Calculated properties

We ran PBE0 on ordered Ga<sub>0.4</sub>Al<sub>0.6</sub>Sb (#119) (at p = 6 GPa) and found that its calculated band gap is 2.02 eV.